DFT results

r²SCAN predicts that NiAgAu (P4/nmm) has a size of the spin moment per nickel atom with spin-orbit interaction included of 0.75 Bohr magnetons and a net spin magnetic moment including spin–orbit interaction of 0.71 μB per formula unit.
r2SCAN+rVV10 predicts that monoclinic C3H9Al3NO14P3 (Cc, No. 9) has a shear modulus G of 28.8 GPa, an elastic modulus (E) of 70.3 GPa, a Poisson ratio of 0.22, a volumetric mass density of 2.22 g cm⁻³, a bulk modulus of 41.1 GPa and a universal anisotropy index (5G_V/G_R + K_V/K_R − 6) of 0.12.
r²SCAN gives YU3P4 (Cmmm) a ρλ product along the least favorable axis of 30.0 ×10⁻¹⁶ Ω m² and a transport spin polarization of -44 %.
r2SCAN+rVV10 gives orthorhombic AsSbSn (Imm2, No. 44) a 5s-projected local density of states at the Fermi level per eV per tin atom of 0.11, a 5p-projected local density of states at the Fermi level per eV per tin atom of 0.19, a 5s-projected local density of states at the Fermi level per eV per antimony atom of 0.038, a 5p-projected local density of states at the Fermi level per eV per antimony atom of 0.25, a 4s-projected local density of states at the Fermi level per eV per arsenic atom of 0.041 and a 4p-projected local density of states at the Fermi level per eV per arsenic atom of 0.21.
r²SCAN gives monoclinic BFe2GeSc2Si (Cm, No. 8) a net spin moment of 0.02 Bohr magnetons per atom.
r²SCAN gives tetragonal MgNi4Sn6 (I-42m, No. 121) an elastic stiffness constant C11 of 130 GPa, an elastic stiffness constant C12 of 82.4 GPa, an elastic stiffness constant C13 of 61.1 GPa, an elastic stiffness constant C33 of 164 GPa, an elastic stiffness constant C44 of 34.3 GPa and an elastic stiffness constant C66 of 24.6 GPa.
r2SCAN+U predicts that cubic Mn7O12 (Im-3, No. 204) has a heat of formation of -1.89 eV/atom.
r2SCAN+rVV10 predicts that monoclinic ordered K0.5Na1.5Al2Se3 (C2/m, No. 12) has an E above hull of 14 meV atom⁻¹, a cohesive energy of 3.67 eV/atom and a volumetric mass density of 3.31 g cm⁻³.